Simulation summary

Task: estimate the r²SCAN result for monoclinic AgBaF$_7$Zn (space group P2$_1$/c).
Answer: silver electric field gradient (V$_{zz}$) -1.95 ×10²¹ V/m², quadrupole asymmetry parameter for silver 0.08, barium electric field gradient (V$_{zz}$) -4.96 ×10²¹ V/m², quadrupole asymmetry parameter for barium 0.89, magnitude of C$_Q$(Ba) 28.3 MHz and Ba NQR frequency ν$_{NQR}$ (highest line) 15.9 MHz

Task: estimate the r²SCAN result for monoclinic AgInO$_5$Se (space group C2/c).
Answer: selenium electric field gradient (V$_{zz}$) 1.37 ×10²¹ V/m² and quadrupole asymmetry parameter for selenium 0.46